Within r²SCAN+U shifted to the HSE06 gap, Li$_4$CrNbO$_6$ [C2, No. 5] is found to have a refractive index at 589 nm (perpendicular to the ab plane) of 1.98, a refractive index at 589 nm (along b) of 2.08 and a refractive index at 589 nm (along a) of 2.10.
Sr$_3$MnO$_5$ [I4/mcm, No. 140] was studied in r²SCAN+U shifted to the HSE06 gap, where its refractive index at 589 nm (across c) equals 2.03 and its refractive index at 589 nm (along c) equals 2.14.
BiTiTaO$_6$ [P$\bar{3}$1c, No. 163] was studied in r²SCAN shifted to the HSE06 gap, where its refractive index at 589 nm (across c) equals 2.42 and its refractive index at 589 nm (along c) equals 2.38.
Within r²SCAN shifted to the HSE06 gap, Ag(OH)F [P2$_1$2$_1$2$_1$, No. 19] is found to have a refractive index at 589 nm (along a) of 3.30, a refractive index at 589 nm (along b) of 3.74 and a refractive index at 589 nm (along c) of 3.65.
C$_3$H$_9$NOSi [P2$_1$/c, No. 14] was studied in r²SCAN+rVV10 shifted to the HSE06 gap, where its refractive index at 589 nm (at 16° from c) equals 1.56, its refractive index at 589 nm (along b) equals 1.63 and its refractive index at 589 nm (at 13° from a) equals 1.69.
K$_2$UO$_2$I$_4$ [C2/m, No. 12] was studied in r²SCAN shifted to the HSE06 gap+SOC, where its refractive index at 589 nm (at 44° from c) equals 1.85, its refractive index at 589 nm (at 46° from a) equals 2.15 and its refractive index at 589 nm (along b) equals 2.22.
ErCrO$_4$ [I4$_1$/a, No. 88] was studied in r²SCAN+U shifted to the HSE06 gap, where its refractive index at 589 nm (across c) equals 2.38 and its refractive index at 589 nm (along c) equals 2.24.
RbEuBi [P4/nmm, No. 129] was studied in r²SCAN+rVV10 shifted to the HSE06 gap, where its refractive index at 589 nm (across c) equals 2.65 and its refractive index at 589 nm (along c) equals 2.68.